Computed values

Si: silicon with 1 C and 2 Si added, structure 44aae7 | PBEsol | total energy change from the initial state 2.12 eV